We ran r2SCAN on barium pyroarsenate [No. 15] and found that its ε_elec from r2SCAN is 3.03.

When K8Tl3Ta2O6F9 [I4mm] is calculated with r2SCAN, the ε_elec from r2SCAN is 2.89.

When triclinic WO3 [P-1] is calculated with r2SCAN, the ε_elec from r2SCAN is 5.50. Measurements on WO3 (P21/c) find an electronic permittivity of 5 (300 K).

When Sn₃O₄F₄ [No. 13] is calculated with r2SCAN, the ε_elec from r2SCAN is 3.05.

We ran r2SCAN on ordered Cs₀.₅Na₀.₅Ge₀.₅Si₂.₅As₃ [No. 11] and found that its ε_elec from r2SCAN is 7.14.

We ran r2SCAN on RuTeSe [No. 198] and found that its ε_elec from r2SCAN is 16.71.

We ran r2SCAN on Si₂(CN₂)N₂ [No. 41] and found that its ε_elec from r2SCAN is 3.34.

When CsCuZrSe2S [Cmcm] is calculated with r2SCAN, the ε_elec from r2SCAN is 7.95.

We ran r2SCAN on OsIrSiP7 [Pc] and found that its ε_elec from r2SCAN is 15.35.

When Li₂CuPSe₄ [No. 82] is calculated with r2SCAN, the ε_elec from r2SCAN is 6.37.

We ran r2SCAN on AlSF [No. 131] and found that its ε_elec from r2SCAN is 4.04.

When K2Y3BO4N2 [R-3m] is calculated with r2SCAN, the ε_elec from r2SCAN is 3.59.

When Ba₃SiTeSe₄ [No. 140] is calculated with r2SCAN, the ε_elec from r2SCAN is 5.56.

When Li2LuSiN3 [C2/m] is calculated with r2SCAN, the ε_elec from r2SCAN is 4.92.

When K₁₂Hg₂BiTe₅ [No. 166] is calculated with r2SCAN, the ε_elec from r2SCAN is 4.29.

We ran r2SCAN on Bi₂CdS₄ [No. 227] and found that its ε_elec from r2SCAN is 8.79.

When Ca7Cd4Sb4Te5 [R-3m] is calculated with r2SCAN, the ε_elec from r2SCAN is 8.50.

We ran r2SCAN on ordered Mg₀.₉₃₇₅Zn₀.₀₆₂₅S [No. 35] and found that its ε_elec from r2SCAN is 3.85.

We ran r2SCAN on P2O3 [P21] and found that its ε_elec from r2SCAN is 3.93.

When Tl₃NbS₄ [No. 62] is calculated with r2SCAN, the ε_elec from r2SCAN is 6.48.

We ran r2SCAN on Nb₂Mo₂O₁₁ [No. 44] and found that its ε_elec from r2SCAN is 4.90.

We ran r2SCAN on aluminium vanadate [No. 152] and found that its ε_elec from r2SCAN is 2.92.

When BeGeTeO₆ [No. 102] is calculated with r2SCAN, the ε_elec from r2SCAN is 4.07.

We ran r2SCAN on YAgTe2 [P-421m] and found that its ε_elec from r2SCAN is 9.74.